Simulation summary

Compound & Symmetry & Functional & Mean distance from Ag to its 9 nearest neighbours [Å] \\
\hline
Au$_3$AgLa & Imm2, No. 44 & r2SCAN & 3.015 \\
Hf6CuAg5 & Cmm2 & r2SCAN & 2.881 \\
LaAg3Au & Imm2 & r2SCAN & 3.009 \\